hydroxylated monoclinic HfO2(001), with 7.6 bridging OH per nm², after adding 7.6 HF per nm², one impact of a neutral 50 eV Ar atom, incident along the normal, aimed at a point 0.1 Å from the highest Hf atom, on a line that passes 0.70 Å from F at the top and 1.99 Å from H at the top, slab at 0 K by r²SCAN molecular dynamics (remark: the total energy wasn't well conserved; one trajectory, not a mean) -> greatest recoil energy of any of the slab's O atoms 4.64 eV, greatest recoil energy of any of the slab's Hf atoms 5.29 eV, greatest recoil energy of any of the slab's H atoms 0.80 eV, greatest recoil energy of any of the slab's F atoms 21.16 eV
amorphous oxide with a metal composition of In:Ga:Zn = 1:4:1, O atom (of a hydroxyl; neighbours Zn at 2.09 Å (which has 4 O), In at 2.13 Å (5 O), Zn at 2.22 Å (5 O); H at 1.041 Å; 1.04 Å from the defect) at interstitial H (charge -1; as a hydroxyl; nearest metals Zn at 2.4 Å, Ga at 2.5 Å, In at 2.6 Å, Zn at 2.7 Å and Zn at 2.7 Å) by DFT (r2SCAN) (remark: not checked against measurements; a learned potential made the glass; it may ionize in a larger cell; metals trap two of the electrons, and in HSE06 such forms are almost never as stable as charge +1; without the cell's charged background, about 0.2 eV higher per unit of positive charge; with the core hole its sign may differ) -> initial-state O 1s binding-energy shift (relative to its element's mean in the defect-free film) -0.29 eV, initial-state O 1s binding-energy shift (relative to the same atom without the defect) -0.02 eV
Al(CH3)F2(ads) → AlF2(ads) + CH3(ads) on Al-terminated ZrAl3-type ZrAl3(110) by optB88-vdW//rev-vdW-DF2 (remark: this method puts whole depositions too far uphill) -> reaction energy (each species adsorbed separately) 0.52 eV
a single Ag adatom on bare MgO(100) by transition-state theory on HSE06//r²SCAN+rVV10 with r²SCAN+rVV10's prefactor (remark: the same calculation in r2SCAN+rVV10 missed its lab check on barriers) -> rate per path of hopping in the easiest direction (25 °C) 2.9e+09 s⁻¹, rate per path of hopping in the easiest direction (100 °C) 8.4e+09 s⁻¹, rate per path of hopping in the easiest direction (250 °C) 2.9e+10 s⁻¹
indium arsenide (InAs), As-site Bi (Bi_As), neutral point defects, number density 1·10²⁰ cm⁻³ by r²SCAN + T-matrix and Boltzmann transport (remark: this method missed its lab check; the host's gap nearly or wholly closes in this functional) -> lattice thermal conductivity at 200 K 19.0 W/(m K), lattice thermal conductivity at 400 K 10.3 W/(m K), lattice thermal conductivity at 600 K 6.99 W/(m K)
silicon carbodiimide nitride (Si2CN4) in Aea2, interstitial Cr (Cr_i) by DFT (r2SCAN) (remark: a lower state may be missing) -> local moment on the Cr atom (charge -3, in its PAW sphere) 2.31 μB, local moment on the Cr atom (charge -4, in its PAW sphere) 1.92 μB
Zn on Al's site near the interface of amorphous Al2O3 on amorphous InGaZn4O7, 5.1 Å into the amorphous Al2O3 from interface 2, at a site bonded to 5 O by hybrid DFT (HSE06) (remark: one site in one model) -> net spin moment (charge state -1) 0.00 μB, length of the Zn atom's shortest bond, to O (charge state -1) 1.952 Å, intrinsic atomic orbital (IAO) charge of the Zn atom (charge state -1) 1.56 e
HZO (HfZrO4) in Pc, Hf-site Sr (Sr_Hf), μ_tot(q = 0) = 0 μB, μ_tot(q = -1) = 1 μB by hybrid DFT (HSE06) (remark: a lower electronic state was found; one charge is never the lowest (negative U); from an extrapolated curve; such values missed their lab check) -> relaxation energy (charge -1, from the geometry of charge 0) 4.34 eV, Huang Rhys factor (charge -1, from the geometry of charge 0) 170
oxidative addition of GeH4 to Rh(C2H4)2(acac) in the gas phase, giving RhH(C2H4)2(GeH3)(acac), acac: acetylacetonate by ωB97X-D3(BJ) (remark: a species has a lower, rearranged form) -> reaction entropy at 298 K and 1 bar -132.5 J/(mol K), zero-point contribution to the reaction enthalpy 7.1 kJ/mol
4H-SiC(0001) slab with one H atom bonded to each top-layer Si atom, reacted ClF3 (split into ClF (with no bond to the surface) and 2 × F (on Si)), areal coverage of 1.02 per square nanometer by r²SCAN on r²SCAN+rVV10 geometries (remark: other products may be lower) -> shift of the vacuum level by the adsorbate (relative to the adsorbate-free surface) 1.21 eV
threefold-coordinated Si atom with one dangling bond and three Si neighbours, near the interface between HfSiO4 and Si(001), 0.6 Å into the Si from interface 1, the upper (001) face of Si against HfSiO4, total charge -1, reaction: Si-H + H in a bond of the channel → bare Si + H2 by hybrid DFT (HSE06) (remark: one path at one site in one model; the bonds that change differ from those named; an end point may not be fully relaxed; this method missed its lab check) -> energy of the initial state relative to the neutral dangling bond alone, H2 in the gas and an electron at the conduction edge of Si -0.05 eV, energy of the transition state relative to the neutral dangling bond alone, H2 in the gas and an electron at the conduction edge of Si 0.87 eV, energy of the final state relative to the neutral dangling bond alone, H2 in the gas and an electron at the conduction edge of Si -0.03 eV
MoO2Br adsorbed on Si-terminated Mo3Si(110) precovered with 11.8 O per nm², 1.35 nm² cell by RPBE//rev-vdW-DF2 (remark: the same calculation in rev-vdW-DF2 missed its lab check on clean surfaces; the surface itself rearranges; the layer rearranges into a higher form than its reference, and a lower one may exist; the layer has a lower arrangement that the search missed) -> adsorption energy (negative if bound) -1.95 eV
monoclinic zirconia in P2_1/c, Ga–La complex (Ga_Zr–La_Zr), lowest-energy configuration for each charge state by DD-r²SCAN (remark: not checked against measurements) -> lowest principal value of the elastic dipole (positive if it expands the crystal) (charge -2, Fermi level at the valence band top) 4.2 eV, middle principal value of the elastic dipole (positive if it expands the crystal) (charge -2, Fermi level at the valence band top) 11.7 eV, highest principal value of the elastic dipole (positive if it expands the crystal) (charge -2, Fermi level at the valence band top) 27.4 eV
surface reaction Ir(CH2CHCH2)(CO)3* + H* ⟶ Ir(CO)3* + CH3CHCH2* on the Ir(100) slab by harmonic transition-state theory on optB88-vdW//rev-vdW-DF2 (remark: the same calculation in rev-vdW-DF2 missed its lab check on barriers; only an estimate, as no saddle converged) -> log10 of the forward rate constant in s⁻¹ (200 °C, per site at unit coverages) 4.3, log10 of the forward rate constant in s⁻¹ (300 °C, per site at unit coverages) 5.8, log10 of the forward rate constant in s⁻¹ (400 °C, per site at unit coverages) 6.8, log10 of the backward rate constant in s⁻¹ (300 °C, per site at unit coverages) 5.4
cubic indium oxide, C–Ga complex (C_O–Ga_In), charge +3, spin 1/2, on the In site with 6 O at a mean 2.19 Å, about C1 symmetry, nucleus: In with 5 O at 2.09 to 2.31 Å, 3.4 Å from the atom with the most spin by r²SCAN on HSE06 geometries (remark: probably depends on the cell's size) -> quadrupole coupling eQVzz/h of ¹¹⁵In 215 MHz, net spin on the atom (in its Voronoi cell) 0.011 electrons
a free-standing (001) film of 6 cation layers cut from monoclinic (P21/c) ZrO2, 2×1 cell, bare, doped with 1 Ge for Zr per 54 Å² cell, dopants in the second cation layer by r²SCAN on r²SCAN+rVV10 geometries (remark: not checked against measurements) -> solution energy (taking up rutile GeO2 and giving off monoclinic ZrO2) 0.308 eV per Ge, change on doping in the vacuum-level step (face near the dopants minus far face) 0.14 eV
a-Ga-Zn-O (cation ratio Ga:Zn = 2:1), Ga atom (with a share of the trapped electrons; neighbours O at 1.91, 1.93 and 1.96 Å; nearest metal Zn at 2.37 Å; 2.37 Å from the defect) at an O vacancy holding one H (charge -1; as H on metal; the missing O was bonded to 2 Ga and 1 Zn; nearest metals Zn at 1.8 Å, Ga at 1.8 Å, Ga at 2.4 Å, Ga at 3.0 Å and Ga at 3.2 Å) by LAK ΔSCF on r²SCAN geometries (remark: not checked against measurements; a learned potential made the glass; it may ionize in a larger cell; metals trap two of the electrons; without the cell's charged background, about 0.2 eV higher per unit of positive charge) -> core-level Ga 2p binding-energy shift (relative to its element's mean in the defect-free film) -1.08 eV
La on Si's site near the interface of nitrided SiO2 on the polar faces of 4H-SiC, 2.9 Å deep on the 4H-SiC side of interface 1, nitrided SiO2/Si-face 4H-SiC(0001) by TASK (remark: one site in one model; shallow levels aren't counted) -> stable charge with the Fermi level at the VBM of 4H-SiC 0.00 e, stable charge with the Fermi level at the CBM of 4H-SiC -1 e
chlorinated α-Al2O3(0001) surface with 5.1 terminal Cl/nm² and 5.1 bridging OH/nm², etch step *AlCl + *OH + HF(g) → *AlCl-F + H2O(g) (HF turning OH into H2O), simulation box with 1.37 nm² in-plane area by r²SCAN+rVV10 -> change in the cell's outward dipole (after the step, with any gaseous product gone, from the surface before the step) -0.05 e Å
clean Ag(111), ordered monolayer of the carboxylic acid C11H5F17O2 (R-COOH → RCOO* + ½ H2, R = 1H,1H,2H,2H-perfluorodecyl), 2.32 molecules/nm², 1 per cell by rev-vdW-DF2 (remark: not checked against measurements) -> reaction energy per molecule (from the uncoated surface and the gas, negative if favourable) -0.81 eV, reaction energy per area (from the uncoated surface and the gas, negative if favourable) -1.9 eV/nm², work function of the uncoated surface 4.78 eV
16-formula-unit rock-salt MgO supercell with 1 Ga_Mg and 1 Li_Mg, most stable of the configurations tested, unstressed I4/mmm structure by r²SCAN+rVV10 (remark: not checked against measurements) -> effective coordination number of Li 5.9, largest displacement of Li from its ideal site 0.00 Å, mean bond length of Ga 2.013 Å, shortest bond of Ga 1.972 Å, effective coordination number of Ga 6, largest displacement of Ga from its ideal site 0.00 Å
clean (100) surface of ZrN, etch step *Zr + *NH2 + HCl(g) → *Zr-Cl + NH3(g) (HCl turning NH2 into NH3; once the site has reacted with 2 HCl), periodic surface cell, 1.36 nm² in area by r²SCAN+rVV10 (remark: not checked against measurements) -> adsorption energy before reaction (negative if bound) -0.88 eV, reaction energy (from the separated reactants to the separated products) -0.88 eV, reaction energy (from the separated reactants to the adsorbed products, before desorption) -2.42 eV
2H-MoSe2 (P63/mmc) with Br on 2.08% of the Se sites (6.7×10²⁰ cm⁻³), bulk layered crystal, periodic array of neutral dopants, at the undoped r2SCAN+rVV10 lattice, no spin-orbit coupling by HSE06 on r²SCAN+rVV10 geometries (remark: not checked against measurements; unreliable, as the coarse k-mesh may polarize the carriers falsely; its carriers are neither clearly free nor bound) -> magnetic moment per dopant 0.11 μB, magnetic moment on Br 0.00 μB, magnetic moment on Br's neighbors 0.13 μB
La2Si2O7 in non-crystalline form, reaction Si-O + H2S → Si-SH + H-O of one molecule with one Si-O bond, one site chosen for a low-lying TS, bond length 1.65 Å, attacked Si neighbors: 4 O, leaving O neighbors: 1 Si + 2 La, angles to the bond: 96°, 108° by r²SCAN+rVV10 (remark: this method missed its lab check on reaction energies; a learned potential made the glass; other bonds change too; the search is unsure in glasses with a metal; the molecule falls apart with no barrier; the attacked bond doesn't fully break) -> reaction energy (from the free gas and the empty glass, negative if favourable) 0.83 eV